Calculated properties

When the gas-phase dissociative electron attachment e⁻ + GaH(NEtMe) → GaH + NEtMe⁻ is calculated with PBE0-D3(BJ)//ωB97X-D3(BJ) (remark: not checked against measurements), the thermochemical threshold at 0 K is 1.11 eV. When the gas-phase dissociative ionization e⁻ + i-Si4H10 → Si(SiH3)3 + H⁺ + 2 e⁻ is calculated with ωB97M-V//ωB97X-D3(BJ) (remark: not checked against measurements), the thermochemical threshold at 0 K is 17.05 eV. We ran PBE0-D3(BJ)//ωB97X-D3(BJ) on the ionizing collision of an electron with a free OsOF molecule producing OsF + O⁺ + 2e (remark: not checked against measurements; includes a large, rough spin-orbit shift) and found that its thermochemical threshold at 0 K is 19.68 eV. When the gas-phase dissociative ionization e⁻ + SiMe2F(NHSiMe3) → SiMeF(NHSiMe3)⁺ + CH3 + 2 e⁻ is calculated with ωB97M-V//ωB97X-D3(BJ) (remark: not checked against measurements), the thermochemical threshold at 0 K is 10.02 eV. We ran r2SCAN-D4//ωB97X-D3(BJ) on the gas-phase electron-impact dissociative ionization TeH(CF3) + e⁻ → CF3⁺ + TeH + 2e⁻ (remark: not checked against measurements) and found that its thermochemical threshold at 0 K is 11.14 eV. When the electron-attachment-induced cleavage of vapor-phase BH(PH3) into neutral B(PH3) and the atomic hydrogen anion is calculated with CCSD(T)//ωB97X-D3(BJ) (remark: not checked against measurements; a ground state's spin is unsure), the thermochemical threshold at 0 K is 3.07 eV. We ran CCSD(T)//ωB97X-D3(BJ) on the gas-phase dissociative ionization e⁻ + AlMe2(SMe) → AlMe(SMe) + CH3⁺ + 2 e⁻ (remark: not checked against measurements) and found that its thermochemical threshold at 0 K is 13.31 eV. We ran CCSD(T)//ωB97X-D3(BJ) on the gas-phase dissociative electron attachment e⁻ + nPrSH → C2H5 + CH2SH⁻ (parent molecule: 1-propanethiol) (remark: not checked against measurements) and found that its thermochemical threshold at 0 K is 2.95 eV. We ran ωB97M-V//ωB97X-D3(BJ) on the ionizing collision of an electron with a free SiH3(OAc) molecule producing SiH2(OAc) + H⁺ + 2e (remark: not checked against measurements) and found that its thermochemical threshold at 0 K is 17.45 eV. When the gas-phase dissociative ionization e⁻ + AlMe2(hfac) → AlMe2 + hfac⁺ (rearranged) + 2 e⁻ (hfac: hexafluoroacetylacetonato) is calculated with r2SCAN-D4//ωB97X-D3(BJ) (remark: not checked against measurements), the thermochemical threshold at 0 K is 15.95 eV. We ran r2SCAN-D4//ωB97X-D3(BJ) on the gas-phase dissociative electron attachment e⁻ + GeHMeCl2 → GeHMeCl + Cl⁻ (remark: not checked against measurements) and found that its thermochemical threshold at 0 K is 0.56 eV. When the gas-phase dissociative ionization e⁻ + NiCl2(OMe2) → NiCl2 + Me2O⁺ + 2 e⁻ is calculated with r2SCAN-D4//ωB97X-D3(BJ) (remark: not checked against measurements), the thermochemical threshold at 0 K is 10.30 eV. When the gas-phase dissociative ionization e⁻ + Ga(O)H → GaO⁺ + H + 2 e⁻ is calculated with PBE0-D3(BJ)//ωB97X-D3(BJ) (remark: not checked against measurements), the thermochemical threshold at 0 K is 12.63 eV. When dissociative electron capture by gaseous Ru(CO)(N2) to form the Ru(N2)⁻ anion and neutral CO is calculated with PBE0-D3(BJ)//ωB97X-D3(BJ) (remark: not checked against measurements), the thermochemical threshold at 0 K is 1.47 eV. We ran B2GP-PLYP-D3(BJ)//ωB97X-D3(BJ) on the dipolar dissociation (DD) channel e⁻ + TeO2(OH)2 → O⁻ + [TeO(OH)2]⁺ + e⁻ (gas phase) (remark: not checked against measurements) and found that its thermochemical threshold at 0 K is 10.78 eV. When the electron-attachment-induced cleavage of vapor-phase BaH2 into neutral BaH and the atomic hydrogen anion is calculated with CCSD(T)//ωB97X-D3(BJ) (remark: not checked against measurements), the thermochemical threshold at 0 K is 1.67 eV. We ran r2SCAN-D4//ωB97X-D3(BJ) on the electron-attachment-induced cleavage of vapor-phase SiHFI into neutral SiHF and the atomic iodine anion (remark: not checked against measurements) and found that its thermochemical threshold at 0 K is -0.73 eV. When the gas-phase dissociative ionization e⁻ + AlMe(dmae) → Al(dmae) + CH3⁺ + 2 e⁻ (dmae: 2-dimethylaminoethoxo) is calculated with ωB97M-V//ωB97X-D3(BJ) (remark: not checked against measurements), the thermochemical threshold at 0 K is 11.41 eV. We ran B2GP-PLYP-D3(BJ)//ωB97X-D3(BJ) on the dipolar dissociation (DD) channel e⁻ + MoF3Cl2 → F⁻ + [MoF2Cl2]⁺ + e⁻ (gas phase) (remark: not checked against measurements) and found that its thermochemical threshold at 0 K is 9.30 eV. When the gas-phase ion-pair formation e⁻ + Ni(EtCp)(OH) → Ni(OH)⁺ + EtCp⁻ + e⁻ is calculated with B2GP-PLYP-D3(BJ)//ωB97X-D3(BJ) (remark: not checked against measurements), the thermochemical threshold at 0 K is 10.13 eV. When the ionizing collision of an electron with a free PbOCl molecule producing PbCl + O⁺ + 2e is calculated with r2SCAN-D4//ωB97X-D3(BJ) (remark: not checked against measurements), the thermochemical threshold at 0 K is 16.53 eV. We ran ωB97M-V//ωB97X-D3(BJ) on the gas-phase dissociative electron attachment e⁻ + TiCpMe2 → TiMe2 + Cp⁻ (remark: not checked against measurements) and found that its thermochemical threshold at 0 K is 2.32 eV. When the gas-phase dissociative ionization e⁻ + Sn(hmds) → Sn⁺ + hmds + 2 e⁻ (hmds: bis(trimethylsilyl)amido) is calculated with ωB97M-V//ωB97X-D3(BJ) (remark: not checked against measurements), the thermochemical threshold at 0 K is 10.26 eV. When the gas-phase dissociative ionization e⁻ + SiF3(OMe) → SiF2(OMe) + F⁺ + 2 e⁻ is calculated with PBE0-D3(BJ)//ωB97X-D3(BJ) (remark: not checked against measurements), the thermochemical threshold at 0 K is 24.19 eV.